Computed values

Task: estimate the rev-vdW-DF2 with HSE06 band edges result for a Nb dopant on an In site in ZnInGaO4 (IGZO) (R3m) (chemical potentials referenced to the elemental phases) (remark: not checked against measurements).
Answer: defect formation energy E^f for a mid-gap Fermi level -4.24 eV and favored charge state for the Fermi level at the gap center 2 e

Q: What does LAK ΔSCF on r2SCAN geometries give for an In atom (with a share of the trapped electrons; neighbours O at 2.17, 2.25, 2.28 and 2.53 Å; nearest metal In at 3.10 Å; 3.25 Å from the defect) at an O vacancy (charge 0; the missing O was bonded to 2 In and 2 Zn; nearest metals In at 2.1 Å, Zn at 2.1 Å, Zn at 2.6 Å, In at 3.2 Å and In at 3.5 Å) in amorphous In-Ga-Zn-O (In:Ga:Zn = 4:2:3) (remark: not checked against measurements; a learned potential made the glass; it may ionize in a larger cell; includes a lasting rearrangement of the glass)?
A: The In 3d chemical shift in binding energy, referenced to the average of all In sites in the defect-free film is -0.27 eV.

Task: estimate the r2SCAN+rVV10 result for the reaction Si2H6(g) → Si2H5* + H* (dissociative adsorption; Si2H5 goes to the Ge atom and H to the Si atom) at the two atoms of one dimer (bare Ge and bare Si) on clean Ge(001)-2×1 (2.56 nm² cell).
Answer: ZPE contribution to the surface reaction barrier Ea, referenced to the adsorbed reactant -0.02 eV, ZPE(TS) − ZPE(separated reactants) 0.00 eV, ZPE correction to the adsorption energy of the unreacted adsorbed state 0.02 eV and ZPE contribution to the overall reaction energy, from the separated reactants to the product 0.04 eV

Task: estimate the PBE0-D3(BJ)//ωB97X-D3(BJ) result for the formation of SiH3N(CH2)(CH3) and H2O from SiH3N(CH3)2 and OH via gas-phase abstraction.
Answer: ΔH_rxn at 298 K -109.2 kJ/mol

Q: What does CCSD(T)//ωB97X-D3(BJ) give for gas-phase negative ion formation via e⁻ + TaCl5 → TaCl4⁻ + Cl (remark: not checked against measurements; a ground state's spin is unsure)?
A: The thermodynamic threshold energy at 0 K is 1.78 eV.

Q: What does r²SCAN give for interfacial Mn in the Cu(111)/N-TaN(0001) coincidence interface (N-terminated TaN, WC structure type) (substitutional solute on the Cu sublattice at 0.8 Å from the interfacial plane, 0.66 nm² per solute, 4:3 supercell matching, rotation 30°, in-plane strain in TaN of -0.6% and -0.6%) (remark: not checked against measurements; an idealized interface, with no sites tried inside the TaN)?
A: The dopant or impurity segregation energy, bulk Cu substitutional site as zero (negative if trapped) is -0.92 eV.

Task: estimate the transition-state theory on r2SCAN+rVV10 result for MoCl5 adsorbed on a full inhibitor layer of butylphosphonic acid (bound by BuPO3H2 → PC4H10O3* + H*; 3.8 per nm²), less one molecule per cell, on bare C54-TiSi2(001) (1.57 nm² cell, gas at 10 Pa) (remark: not checked against measurements; the adsorbed precursor is ionized, so this holds only at about one per cell; the slab has a lower form; with estimated vibrations).
Answer: log10 of the equilibrium fractional coverage by the intact molecule at 400 °C, ignoring reactions 0.0

Q: What does PBE0-D3(BJ)//ωB97X-D3(BJ) give for the electron-induced loss of a singly charged hydrogen cation from gas-phase TiHCl2 leaving neutral TiCl2 and 2 free electrons (remark: not checked against measurements)?
A: The thermodynamic threshold energy at 0 K is 15.97 eV.